Simulation summary

MS2 gives MgSbAs (Pna21) an energy of mixing ΔE_mix (reference states: MgSb₂ and MgAs₂, both in space group Pna21) of 10.59 meV per atom.